Computed values

According to HSE06, a Na3AuO2(100) slab (P42/mnm, No. 136) (t_film = 14.5 Å) has an E_vac − E_CBM of 1.8 eV. At the HSE06 level, a TiMoC(110) slab (I41md, No. 109) (t_film = 4.5 Å) shows an electronic DOS in a window of about ±0.2 eV centered on the Fermi energy of 0.357 states/eV per atom. At the SevenNet-0 (machine-learned potential) level, Ba2Ca2Au4BiSb3 (Cm, No. 8) shows a Voigt–Reuss–Hill shear modulus of 11.54 GPa, a polycrystalline Young's modulus (Hill) of 31.60 GPa, a highest Γ-point phonon frequency of the simulation cell of 136.9 1/cm, a formation energy referenced to the P-3m1 phases of BaCaAu2Sb2 and BaCaAu2Bi2 of -4.184 meV atom⁻¹, an isotropic Poisson ratio (VRH) of 0.369 and a v_L (polycrystal) of 2.624 km/s. According to r2SCAN, LaSc2Ga2 (Fmmm) has a theoretical energy band gap of 0.0 eV. At the PBEsol level, Pt3Sn4 (C2/m, No. 12) shows an average volume per atom of 21 Å³/atom. According to r2SCAN, a neutral vacant yttrium site in Y2Hf2N3 (C2/m, No. 12) (periodic cell with 35 atoms) has a mean outward relaxation of the nearest neighbours around the defect of 0.134 angstrom and a largest atomic shift in the host crystal of 0.196 angstrom. According to PBEsol, a neutral S interstitial in MnSnIn4S8 (R3m) (28-atom cell, from the pure elements) (remark: not the ground state) has a formation enthalpy of 0.6 eV. At the r2SCAN+SOC level, a Sr2ZnPBi(010) slab (P21/m, No. 11) (t_film = 4.5 Å) (remark: doubtful: it includes the strain energy of another functional's geometry) shows a surface formation energy of 0.7 J/m². According to r2SCAN+rVV10, iron incorporated on the indium sublattice (site 2 of 2) in Y9In3N2 (P-3m1, No. 164) (1/6 substitution) has an electronic DOS in a window of about ±0.4 eV centered on the Fermi energy of 0.619 states/eV per atom, a spin polarization near the Fermi level of -16.30 %, a total magnetization of the cell of 0.559 μB and a maximum atom-resolved spin moment of 3.246 μB. According to r2SCAN+rVV10, a MnFeB2(010) slab (Amm2, No. 38) (t_film = 8.7 Å) has an electronic DOS in a window of about ±0.2 eV centered on the Fermi energy of 0.419 states/eV per atom, a spin polarization near the Fermi level of -21.53 % and a maximum atom-resolved spin moment of 3.345 μB. According to DSH, Pb substituting for Tl (site 1 of 2) in RbScTl2I6 (R3) (1 in 6) (remark: doubtful) has a theoretical widest gap in the density of states around E_F of 2.175 eV and a total magnetization of the cell of 1 μB. At the r2SCAN level, sulfur incorporated on the iodine sublattice (2-fold site) in a sheet of PdTeI2 (doped with 6.25% sulfur) (remark: doubtful) shows a work function φ of 6.1 eV. According to vdW-DF3-opt2, an Ir3PtGa4(110) slab (P4/mmm, No. 123) (t_film = 10.3 Å) has a work function φ of 5.2 eV. At the HSE06+D3(BJ) level, Zr4I4Br3Cl (P1, No. 1) shows a ΔH_f of -1.5 eV per atom. At the PBEsol level, a neutral vacant strontium site in SrLaRh2N2 (P-4m2, No. 115) (periodic cell with 24 atoms) (remark: doubtful) shows an electronic DOS in a window of about ±0.4 eV centered on the Fermi energy of 0.413 states/eV per atom. According to BLYP, molybdenum incorporated on the arsenic sublattice in NaNiAsO4 (R-3, No. 148) (1/6 substitution) has a total magnetization of the cell of 11 μB and a maximum atom-resolved spin moment of 1.525 μB. According to HLE16, a neutral vacant tin site (site 1 of 2) in MgSn4Te5 (C2/m, No. 12) (periodic cell with 30 atoms) has a theoretical widest gap in the density of states around E_F of 0.838 eV and a theoretical gap between the highest occupied and lowest unoccupied levels of 0.000 eV. At the vdW-DF2 level, platinum incorporated on the indium sublattice in InSiTe3 (P-31m, No. 162) (1/6 substitution) shows a theoretical widest gap in the density of states around E_F of 0.387 eV and a theoretical gap between the highest occupied and lowest unoccupied levels of 0.000 eV. According to r2SCAN+rVV10, a SrMnF6(11-20) slab (R-3m, No. 166) (t_film = 3.6 Å) has an E_vac − E_CBM of 5.4 eV. According to HSE06, a neutral Zr-on-Hf antisite in HfZrO4 (I41md) (24-atom cell) has a mean outward relaxation of the nearest neighbours around the defect of 0.004 angstrom and a largest atomic shift in the host crystal of 0.006 angstrom. At the LDA level, a RbGeVCl6(11-20) slab (P312, No. 149) (t_film = 9.8 Å) shows a work function φ of 5.0 eV. At the LDA level, C substituting for Si in wadsleyite (Mg2SiO4) (Imma) (1 in 8) (remark: doubtful: it includes the strain energy of another functional's geometry) shows a substitution energy E_sub of 6.3 eV. At the SevenNet-l3i5 (machine-learned potential) level, MgZr4Zn (P4/mmm) shows an average volume per atom of 22 Å³/atom. At the WC level, ZrTi2PdSi4 (Pm) shows an electronic DOS in a window of about ±0.4 eV centered on the Fermi energy of 0.477 states/eV per atom. At the PBEsol level, selenium incorporated on the titanium sublattice in anatase TiO2 (I41/amd, No. 141) (1/10 substitution) shows a unit-cell edge length a of 3.801 angstrom, a cell length c of 9.607 angstrom, a mean dopant-site bond length (CN = 6) of 2.038 angstrom and a relative change in volume per atom of 2.206 %. At the rev-vdW-DF2 level, arsenic incorporated on the germanium sublattice (next to 1 Ge, 1 Si and 2 Sn) in Sn3Ge3Si4 (Cm, No. 8) (1/9 substitution) (remark: doubtful: it includes the strain energy of another functional's geometry) shows a substitution energy E_sub of 0.4 eV. According to PBEsol, a CaSb(11-20) slab (R3m, No. 160) (t_film = 4.8 Å) has a surface formation energy of 0.7 J/m². According to HISS, LaInOSe2 (Aem2, No. 39) has a theoretical direct band gap of 2.307 eV. According to PBEsol, Hf3Ni2Si4 (C2/m) has a bulk modulus K of 176 GPa. At the PBEsol level, the (010) surface of La6PSb5 (C2/m) (6.8 Å film) shows a theoretical energy band gap of 0.0 eV. According to r2SCAN, the (001) surface of YNi4Sn6 (I-42m) (9.3 Å film) has a surface formation energy of 0.6 J/m². According to SevenNet-0 (machine-learned potential), Ti3PdAl2 (Cmmm, No. 65) has a ΔH_f of -0.5 eV per atom.